DFT results

tetragonal Ba2Pd3InSb4 in P-4m2 by r2SCAN+rVV10 => interband ε2 averaged over 800–2500 nm 26
orthorhombic Dy3Pd2Ga9 in Immm by r²SCAN => interband ε2 averaged over 800–2500 nm 39
monoclinic Cu3Au2 in C2/m by r²SCAN => interband ε2 averaged over 800–2500 nm 19
hexagonal Ti4AuSnC2 in P-6m2 by r²SCAN => interband ε2 averaged over 800–2500 nm 39
RhIr5 in Cmmm by r²SCAN => interband ε2 averaged over 800–2500 nm 56
Y3Mg2Cu7 in R-3m by r²SCAN => interband ε2 averaged over 800–2500 nm 43
monoclinic Sr2In2Sn in C2/m by r²SCAN => interband ε2 averaged over 800–2500 nm 19
tetragonal SrScBi in I4/mmm by r2SCAN+rVV10 => interband ε2 averaged over 800–2500 nm 8.6
trigonal TaWC in P3m1 by r²SCAN => interband ε2 averaged over 800–2500 nm 25
monoclinic W2PdPt8 in C2/m by r²SCAN => interband ε2 averaged over 800–2500 nm 76
Ti3TaGe2C2 in P3m1 by r²SCAN => interband ε2 averaged over 800–2500 nm 30
LaNiSb in P63/mmc by r²SCAN => interband ε2 averaged over 800–2500 nm 20